Simulation summary

Hf2ZrSnSe8 in P3m1, trigonal, Br at the Se position (Br_Se) (site 3 of 8), 1 out of 24
functional: r2SCAN+D3(BJ)
lattice constant a: 3.775 Å
lattice constant c: 24.86 Å
mean distance from the doped site to its 3 nearest neighbours: 2.835 Å
change in volume per atom: -0.096 %

Ti2Ni-type Hf2Rh, Nb at the Hf position (Nb_Hf) (6-fold site), 1 out of 16
functional: r2SCAN
lattice constant a: 12.27 Å
mean distance from the doped site to its 6 nearest neighbours: 2.715 Å
change in volume per atom: -0.815 %